Simulation summary

clean Si(001)-2×1, band of the antisymmetric Si-H stretch of SiH3 bonded to Sn (one mode per cell) at the reacting site after the step SiH4(g) → SiH3* + H* (at the two atoms of one dimer (bare Si and bare Sn)), 2.4 nm² cell by r2SCAN+rVV10 (remark: not checked against measurements; this method's intensities are noisy on Si and Ge, and weak ones by twofold or more; the product may have lower forms) → infrared intensity per cell for polarization perpendicular to the surface 0.0 km/mol
amorphous SiO2 slab bearing 4.1 OH per square nanometer of surface, band of the scissor of CH2 bonded to C and N (mixed with the antisymmetric deformation of CH3 bonded to C; the lower in wavenumber of 2 such; one mode per cell) at the reacting site before the step O-H* + O-Hf(NEtMe)3* → (O)2Hf(NEtMe)2* + HNEtMe (earlier: Hf(NEtMe)4 binds at O-H and loses NEtMe as HNEtMe), cell area 1.5 nm² by GGA-PBEsol (remark: not checked against measurements; one small patch, and a learned potential made the glass) → infrared intensity per cell for polarization perpendicular to the surface 0.2 km/mol